First-principles data

- cesium hexafluorotantalate(V) [Fm-3m]: r²SCAN (remark: doubtful: two programs disagree under PBEsol) average distance from the Cs site to its 6 nearest neighbors 3.018 Å
- Cs2Li2ThO4 [C2/m]: r²SCAN average distance from the Cs site to its 6 nearest neighbors 3.134 Å
- Gd3CsNa2S6 [C2/m]: GGA-PBEsol average distance from the Cs site to its 6 nearest neighbors 3.214 Å
- CsNaIn2Br4 [P2/m]: r²SCAN average distance from the Cs site to its 6 nearest neighbors 3.476 Å